Calculated properties

Within PBE, Pu2C3-type La<sub>2</sub>C<sub>3</sub> (-1.5% [111] uniaxial strain) (remark: doubtful: the cells may differ in a second way, such as a distortion that only some of them made, so their differences needn't come from the stated change) is found to have a N(E) within ~0.4 eV of E<sub>F</sub> of 0.597 states/eV per atom, a strain energy of -1.146 meV/atom and a stress along the uniaxial loading direction (positive for tension) of -0.685 GPa.
LiFe<sub>6</sub>Ge<sub>3</sub>Si (space group R3m) was studied in PBE, where its N(E) within ~0.4 eV of E<sub>F</sub> equals 0.751 states/eV per atom, its near-E<sub>F</sub> spin polarization equals -47.49 % and its maximum site-projected spin moment equals 1.685 Bohr magnetons.
Within PBEsol, RbNb<sub>4</sub>O<sub>5</sub>F (space group P4/mmm) (at the lattice parameters of KNb<sub>4</sub>O<sub>5</sub>F) is found to have a N(E) within ~0.4 eV of E<sub>F</sub> of 0.236 states/eV per atom.
SbVS<sub>4</sub> (space group P-6m2) (spin polarisation off) was studied in r2SCAN (remark: doubtful), where its N(E) within ~0.4 eV of E<sub>F</sub> equals 0.569 states/eV per atom.
Within LDA, ordered NbAs<sub>0.5</sub>P<sub>0.5</sub> (space group Cm) (+2% [001] uniaxial strain) is found to have a N(E) within ~0.4 eV of E<sub>F</sub> of 0.276 states/eV per atom, a strain energy of 4.540 meV/atom and a stress along the uniaxial loading direction (positive for tension) of 4.467 GPa.
Within rev-vdW-DF2, ordered Ge<sub>0.875</sub>Si<sub>0.125</sub>C (space group P3m1) (+0.8% equibiaxial strain in (0001)) is found to have a N(E) within ~0.4 eV of E<sub>F</sub> of 0.173 states/eV per atom, a strain energy of 1.588 meV/atom and a half-trace of the in-plane stress tensor (compression negative) of 2.500 GPa.
Within PBEsol, Li<sub>3</sub>Co<sub>2</sub>NiO<sub>6</sub> (space group C2/m) (biaxially strained by +1.6% in the (001) plane, cell otherwise fixed) (remark: doubtful) is found to have a N(E) within ~0.4 eV of E<sub>F</sub> of 0.450 states/eV per atom.
rocksalt HgTe was studied in PBEsol, where its N(E) within ~0.4 eV of E<sub>F</sub> equals 0.497 states/eV per atom.